The initial uptake of Mo(C6H6)2 after the inhibitor aniline (100 Pa; a layer with a one-molecule gap in each cell wherever it stays) on bare Mo(110) vs. amorphous Si3N4, NH2 and NH densities 4.3 and 4.3 nm⁻² (P_prec = 10 Pa) was studied in transition-state theory on optB88-vdW//r2SCAN+rVV10 (no better than guessing on published processes) (remark: r2SCAN+rVV10 missed its lab check on sticking probabilities; first steps on ideal surfaces, not a film's selectivity; one patch of a glass that a learned potential made; the limits are for a further step that takes 1 s or no time; the slab has a lower form; this approach missed its lab check on selectivity; uptake on Si3N4 may be too low), where its lower estimate of log10 of the relative uptake rate, Mo(110) vs. Si3N4, at T = 150 °C equals 15.0, its lower estimate of log10 of the relative uptake rate, Mo(110) vs. Si3N4, at T = 250 °C equals 13.1, its lower estimate of log10 of the relative uptake rate, Mo(110) vs. Si3N4, at T = 350 °C equals 11.8, its upper bound for the uptake rate on Mo(110) relative to that on Si3N4, as log10, at 150 °C equals 17.5, its upper bound for the uptake rate on Mo(110) relative to that on Si3N4, as log10, at 250 °C equals 15.0 and its upper bound for the uptake rate on Mo(110) relative to that on Si3N4, as log10, at 350 °C equals 13.3.